Computed values

Hf2GaN (R3m), (11-20) surface, 9.5 Å film
functional: DFT-PBEsol
density of states N(E) averaged over approximately EF ± 0.2 eV: 0.537 states/eV per atom

CuPt₂Y (I4/mmm), lutetium dopant on an yttrium site (Lu_Y), 1-in-8 replacement
functional: DFT-r2SCAN
ΔE_sub: -0.27 eV

Br₂ITi (Cmcm), nickel dopant on a titanium site (Ni_Ti), 1-in-8 replacement
functional: rVV10
ΔE_sub: 2.51 eV

plutonium trichloride (PuCl₃) (P6₃/m), (0001) surface plane, film 10.4 angstroms in thickness
functional: LDA+U+SOC
calculated VBM–CBM gap: 3.04 eV

CuNi₈SbSn₂ (Cm), neutral vacant copper site (Va_Cu), 48-atom host supercell
functional: DFT-r2SCAN
density of states N(E) averaged over approximately EF ± 0.4 eV: 0.786 states/eV per atom

HfTiNi2Ge4 (P4mm), neutral Ti interstitial, 32-atom cell, from the pure elements
functional: DFT-HSE06
remark: doubtful: it includes the strain energy of another functional's geometry
E_f: 1.10 eV

Ge₂PbSiSn₄ (Cm)
functional: PET-OMat-S (machine-learned potential)
mean atomic volume: 32.0 Å³/atom

Ca2SnS4 (Pbam), (100) surface, 7.0 Å film
functional: DFT-PBEsol
γ_surf: 0.89 J/m²

zinc-blende BeSe (F-43m), Ir substituting for Be, 1 in 27
functional: DFT-HSE06
remark: doubtful
calculated width of the largest electronic gap close to EF: 1.331 eV
experiment: undoped BeSe (F-43m): band gap 4.2 eV

MgZn₄ (C2/m), gallium dopant on a zinc site (Ga_Zn) (site 1 of 2), 1-in-24 replacement
functional: DFT-PBEsol
unit cell dimension a: 8.638 Å
b-axis length: 4.051 Å
c lattice constant: 6.131 Å
doped-site bond distance d_avg, averaged over the 12 nearest neighbours: 2.826 Å
ΔV_atom/V_atom: 0.744 %

Ba2MgAs2 (Cmc21), Sr substituting for Ba (7-fold site), 1 in 12
functional: DFT-r2SCAN
ΔE_sub: -0.07 eV

Ag₂BaGaGe (P4/nmm), neutral vacant barium site (Va_Ba), 30-atom host supercell
functional: MS-B86bl
density of states N(E) averaged over approximately EF ± 0.4 eV: 0.536 states/eV per atom